Computed values

With r2SCAN meta-GGA, we obtain for Co$_3$Si in Fm-3m (no spin) a density of 8.30 g/cm³, a cohesive energy of 4.64 eV/atom and a states at Fermi level of 2.386 per eV per atom.
Calculations on Na$_2$Zr$_7$N$_{10}$ in P2$_1$/m with r2SCAN meta-GGA yield a volume of 13.2 Å³ per atom.
Calculations on Co3InSnS2 in R-3m with HSE06 hybrid DFT yield a calculated least direct gap of 0.83 eV and a calculated band gap with spin-orbit coupling of 0.62 eV.
With r²SCAN+rVV10, we obtain for RbKAgSeCl in Cmc21 a volume of 30.5 Å³ per atom.